Na3RbAg2Bi2 (Pm) / PET-OMat-S (machine-learned potential) / ΔHf -0.26 eV/atom
NbWB2 (Amm2) / RPA@r2SCAN / ΔHf -0.62 eV/atom
MgSnNi2 (Fm-3m) / DFT (LDA) / ΔHf -0.33 eV/atom
Rb2MgGeTe4 (I-42m) / DFT (LDA) (remark: doubtful: it includes the strain energy of another functional's geometry) / ΔHf -0.68 eV/atom
V₃CN₂ (Amm2, #38) / MACE-MPA-0 (machine-learned potential) / ΔHf -0.58 eV/atom
AgCaSeI (R-3m, #166) / r2SCAN-L (remark: doubtful: it includes the strain energy of another functional's geometry) / ΔHf -1.31 eV/atom
Ca2AgAuCu2Si4 (C222) / r2SCAN+D3(BJ) / ΔHf -0.42 eV/atom
LaAuCuGa intermetallic (R3m, #160) / r2SCAN+rVV10 / ΔHf -0.52 eV/atom
Ir₂CuAl intermetallic (Fm-3m, #225) / DFT-HSE06 / ΔHf -0.46 eV/atom
Mg₂CdSe₃ (magnesium cadmium selenide) (Cc, #9) / DFT (LDA) / ΔHf -1.00 eV/atom
CdZn5S6 (R3m) / PET-OMat-S+D3(BJ) (machine-learned potential) / ΔHf -0.83 eV/atom
SrAg₃AlGa intermetallic (P6₃/mmc, #194) / r2SCAN+SOC / ΔHf -0.23 eV/atom
ZnCu₂SiO₄ (C2/m, #12) / DFT (LDA) (remark: doubtful: it includes the strain energy of another functional's geometry) / ΔHf -1.76 eV/atom
CsNaAg₂Te₂ (cesium sodium silver telluride) (P-3m1, #164) / DFT (LDA) (remark: doubtful: it includes the strain energy of another functional's geometry) / ΔHf -0.54 eV/atom
AlNaCs₂Br₅F (I4mm, #107) / r2SCAN+D3(BJ) / ΔHf -2.15 eV/atom
TiCoRhCu intermetallic (F-43m, #216) / DFT-PBEsol / ΔHf -0.31 eV/atom
LaFeF6 (Fm-3m) / SCAN (remark: doubtful: it includes the strain energy of another functional's geometry) / ΔHf -3.48 eV/atom
Hg₆SnS₃Te₄ (Cm, #8) / PET-MAD-S 1.6 (machine-learned potential) / ΔHf -0.15 eV/atom
Sn₂TiSe₆ (tin titanium selenide) (C2/m, #12) / rVV10 / ΔHf -0.51 eV/atom
ordered Cd₀.₈Zn₀.₂S (I-4m2, #119) / DFT-HSE06 / ΔHf -0.81 eV/atom
SbAs₅P₆ (P31m, #157) / r2SCAN+D3(BJ) / ΔHf 0.09 eV/atom
Ga2Se3 (Pnma) / r2SCAN+rVV10 / ΔHf -0.59 eV/atom [measured: Ga2Se3 (phase not stated): formation enthalpy -406 kJ/mol, or -0.8416 eV/atom]
TiAu₃ intermetallic (P4/mmm, #123) / DFT-r2SCAN / ΔHf -0.29 eV/atom
TiNbMo6 (Amm2) / DFT-HSE06 (remark: doubtful: it includes the strain energy of another functional's geometry) / ΔHf -0.09 eV/atom
potassium telluride (K₂Te) (P4/nmm, #129) / PBEsol+D3 / ΔHf -1.06 eV/atom
WMnRuAl intermetallic (F-43m, #216) / MACE-MPA-0 (machine-learned potential) / ΔHf -0.30 eV/atom
BeCd₂Te₃ (beryllium cadmium telluride) (P3m1, #156) / PET-MAD-S 1.6 (machine-learned potential) / ΔHf -0.48 eV/atom
Zn₃ScAlS₆ (zinc scandium aluminum sulfide) (R3m, #160) / rev-vdW-DF2 (remark: doubtful: it includes the strain energy of another functional's geometry) / ΔHf -1.09 eV/atom
In₂Ga₂AsSb₃ (R3m, #160) / MACE-MPA-0 (machine-learned potential) / ΔHf -0.13 eV/atom
Ba3Sr3SSe3Te2 (Cm) / vdW-DF-C09 (remark: doubtful: it includes the strain energy of another functional's geometry) / ΔHf -2.16 eV/atom
CaAu₂Ag₂ intermetallic (I4/mmm, #139) / MS-B86bl / ΔHf -0.38 eV/atom
NaK₂AgO₂ (sodium potassium silver oxide) (I4/mmm, #139) / r2SCAN+D3(BJ) / ΔHf -1.07 eV/atom